The neutral Se_P defect in a sheet of ZnPSeS2 (30 atoms per supercell) was studied in PBEsol (remark: doubtful: the cell, or its vacuum, may be too small for this result), where its work function equals 5.1 eV.